Simulation summary

1. Be-doped 4H-SiC (P6₃mc, 1.56% of C sites substituted, 7.6×10²⁰ cm⁻³), neutral dopant in a periodic supercell, quasi-cubic site with 4 Si neighbors, undoped r2SCAN lattice parameters, 3m site symmetry, without SOC: HSE06 on r2SCAN geometries (remark: not checked against measurements; another form is close in energy, and other methods may prefer it; the valence band edge is ill-defined) computed mean energy of the second-lowest majority-spin impurity band in the gap (above the valence band edge) 0.58 eV, computed bottom of the second-lowest majority-spin impurity band in the gap (above the valence band edge) 0.52 eV, computed top of the second-lowest majority-spin impurity band in the gap (above the valence band edge) 0.75 eV, filling of the second-lowest majority-spin impurity band in the gap 100 %, share on Be of the second-lowest majority-spin impurity band in the gap 23 %, share on Be's neighbors of the second-lowest majority-spin impurity band in the gap 25 %
2. AlN (hexagonal, P63mc) with 2.78% Te occupancy on the N site (1.3×10²¹ cm⁻³), neutral dopants repeated periodically, r2SCAN lattice constants of the undoped host, site symmetry m (C$_{s}$), SOC neglected: TASK on r2SCAN geometries (remark: not checked against measurements; the valence band edge is ill-defined) computed mean energy of the second-lowest majority-spin impurity band in the gap (above the valence band edge) 4.07 eV, computed bottom of the second-lowest majority-spin impurity band in the gap (above the valence band edge) 3.94 eV, computed top of the second-lowest majority-spin impurity band in the gap (above the valence band edge) 4.14 eV, filling of the second-lowest majority-spin impurity band in the gap 100 %, share on Te of the second-lowest majority-spin impurity band in the gap 0.0 %, share on Te's neighbors of the second-lowest majority-spin impurity band in the gap 24 %
3. 3C-SiC crystal (F-43m) with 1.5×10²¹ zinc atoms per cubic centimeter incorporated on 3.12% of its carbon sites, neutral dopants arranged periodically, fixed undoped r2SCAN cell, without spin-orbit interaction: TASK on r2SCAN geometries (remark: not checked against measurements; the valence band edge is ill-defined) computed mean energy of the second-lowest majority-spin impurity band in the gap (above the valence band edge) 1.34 eV, computed bottom of the second-lowest majority-spin impurity band in the gap (above the valence band edge) 1.21 eV, computed top of the second-lowest majority-spin impurity band in the gap (above the valence band edge) 1.55 eV, filling of the second-lowest majority-spin impurity band in the gap 100 %, share on Zn of the second-lowest majority-spin impurity band in the gap 28 %, share on Zn's neighbors of the second-lowest majority-spin impurity band in the gap 27 %